Calculated properties

FeCuLu2O6 in P21/c by r2SCAN+U with independent particles and r2SCAN+U's gap -> spread of the onset of absorption between polarisations 0.33 eV, electronic permittivity by independent particles 14.30, absorption coefficient at 589 nm 12.24 per μm, limiting solar efficiency of a film 50 nm thick 2.6 %
ZnSeS in P213 by r²SCAN -> density 5.09 g/cm³, energy above competing phases 200 meV/atom, cohesive energy 2.77 eV/atom